Computed values

1. ZrCo$_{2}$Ge$_{2}$ [I4/mmm, tetragonal]: r²SCAN slope of ln(magnetic moment) vs. ln(volume) 4.00, bulk modulus under hydrostatic loading 155 GPa